CaNiCuSi2 (space group I-4m2), neutral N interstitial, 25-atom cell; LDA; density of states within about 0.4 eV of the Fermi energy: 0.396 states/eV per atom
Na1 O6 Sr1 Ta2 (space group No. 65), neutral interstitial hydrogen, 30-atom supercell; HSE06; density of states within about 0.4 eV of the Fermi energy: 0.139 states/eV per atom
Al1 Pd1 Pt2 (space group No. 69), gallium-for-aluminum substitution, site fraction 1/8; r²SCAN; density of states within about 0.4 eV of the Fermi energy: 0.528 states/eV per atom
C2 Hf5 N4 Zr1 (space group No. 164), neutral hafnium vacancy (site 2 of 3), 36-atom supercell; PBEsol; density of states within about 0.4 eV of the Fermi energy: 0.226 states/eV per atom
Mo2 Ta1 W5 (space group No. 55), neutral tungsten on the tantalum site, 32-atom supercell; r²SCAN+SOC; density of states within about 0.4 eV of the Fermi energy: 0.407 states/eV per atom
Au6In (space group P4/mmm), Ga substituting for In, 1 in 4; r²SCAN (remark: doubtful); density of states within about 0.4 eV of the Fermi energy: 0.305 states/eV per atom
Al2 Au8 Mg1 (space group No. 2), neutral gold vacancy (13-fold site), 33-atom supercell; HISS; density of states within about 0.4 eV of the Fermi energy: 0.207 states/eV per atom
Pd7ZnAs2Te2 (space group I4/mmm); r²SCAN+rVV10; density of states within about 0.4 eV of the Fermi energy: 0.385 states/eV per atom
Ag1 Mg2 Pt9 (space group No. 123), indium-for-magnesium substitution, site fraction 1/8; HSE06; density of states within about 0.4 eV of the Fermi energy: 0.623 states/eV per atom
C2 N2 Nb1 Zr3 (space group No. 187), tungsten-for-niobium substitution, site fraction 1/4; PBEsol; density of states within about 0.4 eV of the Fermi energy: 0.307 states/eV per atom
C5 Ge7 (space group No. 8), aluminum-for-germanium substitution (site 5 of 7), site fraction 1/21; GFN1-xTB (tight binding); density of states within about 0.4 eV of the Fermi energy: 0.102 states/eV per atom
Sn1 Ti3 (space group No. 221); optPBE-vdW; density of states within about 0.4 eV of the Fermi energy: 1.527 states/eV per atom
Bi3 Se3 Te1 (space group No. 11), antimony-for-bismuth substitution (next to 4 Se and 2 Te), site fraction 1/12; PBEsol; density of states within about 0.4 eV of the Fermi energy: 0.300 states/eV per atom
purple plague (AuAl₂) (space group No. 225), nickel-for-aluminum substitution, site fraction 1/16; LDA; density of states within about 0.4 eV of the Fermi energy: 0.378 states/eV per atom
Al2 O1 Zr3 (space group No. 213), chlorine-for-oxygen substitution, site fraction 1/4; OFR2; density of states within about 0.4 eV of the Fermi energy: 0.461 states/eV per atom
Mg1 Sc1 Y2 (space group No. 99), neutral magnesium interstitial, 32-atom supercell; PBEsol; density of states within about 0.4 eV of the Fermi energy: 1.270 states/eV per atom